| crystal | symmetry | case | method | remark | result |
|---|---|---|---|---|---|
| Mo replacing Cu at the Σ5 [001](210) symmetrical tilt boundary of fcc Cu | - | one molybdenum atom for every 0.14 nm² of grain boundary, elongated normal to it at 0 K with transverse dimensions constrained, 30-site bicrystal of least width 3.6 Å, boundaries separated by 12 Å, strain based on the clean bicrystal's length, positive values tensile | RPBE | - | normal stress (at 18% strain) 15.3 GPa; normal stress (at 21% strain) 16.0 GPa; normal stress (at 24% strain) 16.4 GPa; normal stress (at 27% strain) 16.6 GPa; normal stress (at 27.75% strain) 16.7 GPa; normal stress (at 28.5% strain) 16.6 GPa |
| w-AlN | - | point defect Y_Al, charge +1, spin 1/2, about Cs symmetry, nucleus: N with 3 Al at 1.91 to 1.96 Å and 1 Y at 2.21 Å, with the most spin | DD-PBE0 on HSE06 geometries | - | isotropic ¹⁴N hyperfine coupling a 24.3 MHz; axial ¹⁴N hyperfine coupling b (A∥ = a + 2b) 32.4 MHz; quadrupole coupling eQVzz/h of ¹⁴N 4.64 MHz; net spin on the atom (in its Voronoi cell) 0.675 electrons |
| underdense amorphous InGaZnO₄ of density 5.24 g/cm³ | - | O atom (bonded to 4 In; to 2 In and 1 Ga without the defect; 2.11 Å from the defect) at an O vacancy with one H 3.9 Å away (charge -1; as H on metal; the missing O was bonded to 2 In and 1 Ga; the metals nearest to the vacant site are In at 1.6 Å, In at 2.0 Å, In at 2.9 Å, In at 3.5 Å and Ga at 3.5 Å) | r²SCAN | such values missed their lab check; a learned potential made the glass; metals trap two of the electrons, and in HSE06 such forms are almost never as stable as charge +1 | quadrupole coupling C_Q of ¹⁷O 2.72 MHz; field-gradient asymmetry η 0.51 |
| near-interface N_Si–H complex in SiO₂/Si(001) model 3 | - | Si side of interface 1, d = 7.3 Å | r²SCAN | one site in one model; one charge is only metastable; the passivant doesn't stay bonded at the defect; the same calculation in HSE06 missed its lab check | transition level above valence band of Si (+1/0) -0.56 eV |
| protonolysis channel of the gas-phase ScBr₃ + (CH₃)₂NNH₂ reaction leading to Sc(CH₃N(CH₃)NH)Br₂ + HBr | - | - | collision-limit rate theory on CCSD(T)//ωB97X-D3(BJ) | the same calculation in ωB97M-V missed its lab check on rates; no saddle was found, and the real rate may be far lower; the pair may be trapped as a complex | log10 of an upper bound on the rate constant in cm³ molecule⁻¹ s⁻¹ (100 °C, high-pressure limit) -10.6; log10 of an upper bound on the rate constant in cm³ molecule⁻¹ s⁻¹ (200 °C, high-pressure limit) -10.6; log10 of an upper bound on the rate constant in cm³ molecule⁻¹ s⁻¹ (300 °C, high-pressure limit) -10.5; log10 of an upper bound on the rate constant in cm³ molecule⁻¹ s⁻¹ (400 °C, high-pressure limit) -10.5 |
| interstitial H atom in the vicinity of the a-La₂O₃/a-SiO₂ interface | - | 3.5 Å inside a-SiO₂ from interface 2, coordinated by 1 O (q = +1) or 1 Si (q = -1), EF = EV of a-La₂O₃, H₂ molecule reference | r²SCAN | one site in one model; its depth differs with its charge; not checked against measurements | formation energy (charge -1) 3.31 eV |
| a single Pt adatom on bare monoclinic ZrO2(-111) | - | - | rev-vdW-DF2 | the same calculation in r2SCAN+rVV10 missed its lab check on metal adatoms; the adatom is metastable, as it's lower once it enters or rearranges the surface | adsorption energy from the free atom (negative if bound) -3.131 eV |
| c-BN | - | C_N–Si_B complex, charge +1, spin 1/2, about C3v symmetry, nucleus: N with 4 B at 1.56 Å, 4.24 Å from the atom with the most spin, mean of 3 alike | DD-PBE0 on HSE06 geometries | probably depends on the cell's size | isotropic ¹⁴N hyperfine coupling a 0.71 MHz; axial ¹⁴N hyperfine coupling b (A∥ = a + 2b) 1.03 MHz; quadrupole coupling eQVzz/h of ¹⁴N 0.18 MHz; net spin on the atom (in its Voronoi cell) 0.015 electrons |
| m-HfO₂ | - | Sn_Hf–Liᵢ complex, charge +1, atom: O with 1 Li at 2.02 Å, 1 Sn at 2.15 Å and 3 Hf at 2.25 to 2.37 Å, 2.0 Å from the defect | HSE06 ΔSCF on r2SCAN geometries | such values missed their lab check | core-level O 1s binding-energy shift (relative to the same site in the perfect crystal) 0.39 eV; core-level O 1s binding-energy shift (relative to the mean over O's sites in the perfect crystal) 0.65 eV |
| clean GaAs(110) surface | - | reaction AsH3(g) → AsH2* + H* (dissociative adsorption; AsH2 goes to the Ga atom and H to the P atom) at two bonded surface atoms (bare Ga and bare P), surface cell area 1.35 nm² | HSE06-D3(BJ)//r2SCAN+rVV10 | r2SCAN+rVV10 missed its lab check on barriers; the saddle may be that of another motion | activation barrier (from an intermediate) 1.04 eV; transition-state energy (relative to the separated reactants) 0.07 eV; reverse barrier (from an intermediate) 0.42 eV |
| a-InGaZnO (In:Ga:Zn = 1:4:1) | - | O atom (bonded to 2 In and 2 Zn; 3.40 Å from the defect) at interstitial H (charge -1; as H on metal; nearest metals In at 1.8 Å, Ga at 2.2 Å, Ga at 2.5 Å, Ga at 2.7 Å and In at 2.8 Å) | r²SCAN | not checked against measurements; a learned potential made the glass; usually not the lowest form at this charge; includes a lasting rearrangement of the glass; without the cell's charged background, about 0.2 eV higher per unit of positive charge; with the core hole its sign may differ | initial-state O 1s binding-energy shift (relative to its element's mean in the defect-free film) -0.15 eV; initial-state O 1s binding-energy shift (relative to the same atom without the defect) -0.34 eV |
| a-InGaZnO (In:Ga:Zn = 3:2:1) | - | In atom (bonded to 6 O; 3.77 Å from the defect) at an O vacancy holding one H (charge +1; as H on metal; the missing O was bonded to 1 In, 1 Ga and 1 Zn; nearest metals Ga at 1.8 Å, In at 2.1 Å, Zn at 2.3 Å, Ga at 3.1 Å and In at 3.7 Å) | r²SCAN | not checked against measurements; a learned potential made the glass; without the cell's charged background, about 0.2 eV higher per unit of positive charge; with the core hole its sign may differ | initial-state In 1s binding-energy shift (relative to its element's mean in the defect-free film) 0.15 eV; initial-state In 1s binding-energy shift (relative to the same atom without the defect) 0.13 eV |
| Ag | Fm3̄m, #225 | As substituting for Ag at the (111) coherent twin boundary | r2SCAN (VASP) | - | Bader charge of As (on the site nearest the fault plane) -0.3 e; shortest As-Ag distance (on the site nearest the fault plane) 2.917 Å; displacement of As off its site (on the site nearest the fault plane) 0.00 Å; Bader charge of As (far from the fault) -0.3 e; shortest As-Ag distance (far from the fault) 2.915 Å; displacement of As off its site (far from the fault) 0.00 Å |
| AlSb | F4̄3m, #216 | C_Sb at the ISF on the (111) plane, -1 charge state, referenced to the corresponding bulk site on the energetically favored side of the polar fault | HSE06 on r2SCAN geometries (VASP) | not checked against measurements; uncertain by about 0.005 eV from the potential step across the fault | site energy (0.5 Å from the fault's middle towards the anion face, in hexagonal stacking) 0.032 eV; site energy (3.1 Å from the fault's middle towards the cation face, in hexagonal stacking) 0.030 eV; site energy (4.0 Å from the fault's middle towards the anion face, in cubic stacking) 0.010 eV |
| bare WC(0001), ending in W | - | ordered monolayer of the thiol C10H5F17S (R-SH → RS* + ½ H2, R = 1H,1H,2H,2H-perfluorodecyl) | BEEF-vdW on rev-vdW-DF2 geometries | not checked against measurements; a small difference, which magnifies errors | reaction energy per added molecule (on going from 2.28 to 2.73 per nm², negative if favourable) -3.3 eV; reaction energy per added molecule (on going from 2.73 to 3.42 per nm², negative if favourable) -2.6 eV |
| the aqueous cleavage of the Si-O bond of Si(OSiH3)(OH)2-OSiH3 (a cluster model of SiO2) by water | - | 6 further explicit waters, in pure water, associative path | ωB97M-V/C-PCM//B3LYP-D4 | this method missed its lab check; in ωB97M-V/SMD it lies below a neighboring minimum, so is no barrier from that side | Gibbs energy of the first transition state relative to the separated reactants (Si-O forms and H transfer, 25 °C) 81.6 kJ/mol; Gibbs energy of the third transition state relative to the separated reactants (Si-O breaks, 25 °C) 71.7 kJ/mol |